Relaxed structures from a DFT study of the gas-phase abstraction Ru(C6H6)(chd) + O → Ru(cyclo[CH2CHCHCHCHCH])(C6H6) + OH; chd: 1,3-cyclohexadiene

They can include metastable forms and fragments. Learned potentials proposed many of the starting structures.

The products' complex (12 C, 14 H, 1 O and 1 Ru atoms, triplet), relaxed in ωB97X-D3(BJ):
28
pbc="F F F"
Ru 0.29 -0.421 -0.783
C -0.714 -0.972 1.063
H -0.328 -0.713 2.05
C -0.246 -2.12 0.371
H 0.555 -2.735 0.791
C -0.691 -2.282 -0.981
H -0.243 -3.097 -1.561
C -2.116 -1.892 -1.346
H -2.849 -2.69 -1.107
H -2.183 -1.73 -2.434
C -2.478 -0.611 -0.624
H 0.554 -0.733 -3.264
H -3.297 0 -1.017
C -1.864 -0.243 0.531
H -2.165 0.677 1.04
C 1.964 1.205 2.05
H 2.391 0.891 3.007
C 0.837 2.047 2.027
H 0.395 2.391 2.967
C 0.286 2.435 0.815
H -0.589 3.091 0.793
C 0.856 2.002 -0.402
H 0.472 2.367 -1.357
C 2.011 1.194 -0.383
H 2.539 0.982 -1.315
C 2.545 0.781 0.862
H 3.44 0.154 0.88
O 0.626 0.021 -2.672

The reactants' complex (12 C, 14 H, 1 O and 1 Ru atoms, triplet), relaxed in ωB97X-D3(BJ):
28
pbc="F F F"
Ru -0.822 0.262 -0.937
C -1.851 -0.494 0.757
H -2.372 0.186 1.436
C -0.487 -0.841 0.967
H 0.086 -0.361 1.764
C 0.153 -1.524 -0.097
H 1.244 -1.599 -0.052
C -0.56 -2.631 -0.87
H -0.309 -3.61 -0.424
H -0.161 -2.653 -1.898
C -2.088 -2.413 -0.894
H -2.489 -2.606 -1.9
H -2.592 -3.122 -0.213
C -2.427 -0.99 -0.469
H -3.433 -0.634 -0.714
C 1.688 1.891 1.878
H 1.756 1.958 2.967
C 0.707 2.606 1.195
H 0.003 3.237 1.744
C 0.626 2.527 -0.204
H -0.117 3.113 -0.75
C 1.535 1.727 -0.913
H 1.497 1.704 -2.005
C 2.517 1.005 -0.218
H 3.226 0.384 -0.771
C 2.592 1.086 1.17
H 3.361 0.526 1.709
O -1.284 1.267 -2.259

The reactants' complex (12 C, 14 H, 1 O and 1 Ru atoms, triplet), relaxed in ωB97X-V:
28
pbc="F F F"
Ru -0.871 0.223 -1.004
C -1.883 -0.499 0.707
H -2.407 0.194 1.374
C -0.514 -0.838 0.923
H 0.06 -0.33 1.706
C 0.129 -1.553 -0.114
H 1.221 -1.626 -0.064
C -0.584 -2.675 -0.868
H -0.324 -3.646 -0.408
H -0.19 -2.714 -1.899
C -2.115 -2.468 -0.886
H -2.524 -2.698 -1.883
H -2.609 -3.158 -0.177
C -2.463 -1.033 -0.501
H -3.476 -0.694 -0.748
C 1.746 1.924 1.904
H 1.83 1.988 2.994
C 0.758 2.647 1.236
H 0.065 3.281 1.799
C 0.657 2.572 -0.161
H -0.098 3.156 -0.695
C 1.553 1.771 -0.885
H 1.498 1.748 -1.978
C 2.544 1.044 -0.208
H 3.245 0.423 -0.774
C 2.638 1.118 1.181
H 3.415 0.555 1.708
O -1.299 1.289 -2.278
